DFT results

amorphous InGaZnO4 generated with a cooling rate of 270 K/ps, O atom (bonded to 2 In and 1 Zn; 3.16 Å from the defect) at an O vacancy holding one H (charge -1; as H on metal; the missing O was bonded to 2 In and 2 Ga; nearest metals Ga at 1.8 Å, Ga at 2.3 Å, In at 2.5 Å, Zn at 3.4 Å and In at 3.5 Å)
functional: r2SCAN
remark: not checked against measurements; a learned potential made the glass; the structure isn't a minimum in HSE06; it may ionize in a larger cell; metals trap two of the electrons, and in HSE06 such forms are almost never as stable as charge +1; includes a lasting rearrangement of the glass; without the cell's charged background, about 0.2 eV higher per unit of positive charge; with the core hole its sign may differ
initial-state O 1s core-level shift (CLS) from the mean O binding energy in the defect-free film: -0.41 eV
ΔEB(O 1s, initial state) with respect to the same site in the defect-free cell: 0.10 eV

amorphous In-Ga-Zn-O (In:Ga:Zn = 2:1:1), O atom (bonded to 2 In and 1 Ga; 3.71 Å from the defect) at interstitial H (charge +1; as a hydroxyl; nearest metals Zn at 2.3 Å, Zn at 2.3 Å, In at 2.6 Å, Ga at 2.8 Å and In at 3.0 Å)
functional: r2SCAN
remark: not checked against measurements; a learned potential made the glass; without the cell's charged background, about 0.2 eV higher per unit of positive charge; with the core hole its sign may differ
initial-state O 1s core-level shift (CLS) from the mean O binding energy in the defect-free film: -0.56 eV
ΔEB(O 1s, initial state) with respect to the same site in the defect-free cell: 0.07 eV

amorphous In-Ga-Zn-O (In:Ga:Zn = 3:1:2), O atom (bonded to 2 In and 2 Zn; 3.33 Å from the defect) at an O vacancy holding one H (charge +1; as H on metal; the missing O was bonded to 3 In and 1 Zn; nearest metals Zn at 2.0 Å, In at 2.2 Å, In at 2.5 Å, In at 2.5 Å and In at 3.6 Å)
functional: r2SCAN
remark: not checked against measurements; a learned potential made the glass; without the cell's charged background, about 0.2 eV higher per unit of positive charge; with the core hole its sign may differ
initial-state O 1s core-level shift (CLS) from the mean O binding energy in the defect-free film: 0.43 eV
ΔEB(O 1s, initial state) with respect to the same site in the defect-free cell: 0.07 eV

amorphous In-Ga-Zn-O (In:Ga:Zn = 10:1:1), O atom (bonded to 3 In and 1 Ga; to 2 In and 1 Ga without the defect; 2.93 Å from the defect) at interstitial H (charge -1; as H on metal; nearest metals In at 1.8 Å, In at 1.9 Å, Ga at 3.1 Å, Ga at 3.3 Å and In at 3.3 Å)
functional: r2SCAN
remark: not checked against measurements; a learned potential made the glass; usually not the lowest form at this charge; includes a lasting rearrangement of the glass; without the cell's charged background, about 0.2 eV higher per unit of positive charge; with the core hole its sign may differ
initial-state O 1s core-level shift (CLS) from the mean O binding energy in the defect-free film: -0.06 eV
ΔEB(O 1s, initial state) with respect to the same site in the defect-free cell: 0.36 eV

amorphous In-Ga-Zn-O (In:Ga:Zn = 1:1:2), O atom (bonded to 2 In and 2 Zn; 3.44 Å from the defect) at interstitial H (charge -1; as H on metal; nearest metals Zn at 1.6 Å, Zn at 1.9 Å, Zn at 2.6 Å, Ga at 2.8 Å and Zn at 3.2 Å)
functional: r2SCAN
remark: not checked against measurements; a learned potential made the glass; usually not the lowest form at this charge; without the cell's charged background, about 0.2 eV higher per unit of positive charge; with the core hole its sign may differ
initial-state O 1s core-level shift (CLS) from the mean O binding energy in the defect-free film: 0.35 eV
ΔEB(O 1s, initial state) with respect to the same site in the defect-free cell: 0.24 eV

amorphous In-Ga-Zn-O (In:Ga:Zn = 3:1:1), O atom (bonded to 2 In and 1 Ga; 3.82 Å from the defect) at an O vacancy holding one H (charge -1; as H on metal; the missing O was bonded to 2 In and 1 Zn; nearest metals In at 1.6 Å, In at 2.1 Å, In at 2.2 Å, Zn at 2.6 Å and Zn at 3.1 Å)
functional: r2SCAN
remark: not checked against measurements; a learned potential made the glass; it may ionize in a larger cell; metals trap two of the electrons, and in HSE06 such forms are almost never as stable as charge +1; without the cell's charged background, about 0.2 eV higher per unit of positive charge; with the core hole its sign may differ
initial-state O 1s core-level shift (CLS) from the mean O binding energy in the defect-free film: 0.26 eV
ΔEB(O 1s, initial state) with respect to the same site in the defect-free cell: 0.22 eV

amorphous In-Ga-Zn oxide (In:Ga:Zn = 1:1:4), O atom (bonded to 1 Ga and 2 Zn; to 1 In, 1 Ga and 2 Zn without the defect; 2.75 Å from the defect) at an O vacancy (charge 0; the missing O was bonded to 2 In and 2 Zn; nearest metals In at 1.8 Å, In at 2.2 Å, Zn at 2.4 Å, Zn at 3.0 Å and Zn at 3.4 Å)
functional: r2SCAN
remark: not checked against measurements; a learned potential made the glass; it may ionize in a larger cell; with the core hole its sign may differ
initial-state O 1s core-level shift (CLS) from the mean O binding energy in the defect-free film: -0.18 eV
ΔEB(O 1s, initial state) with respect to the same site in the defect-free cell: -0.11 eV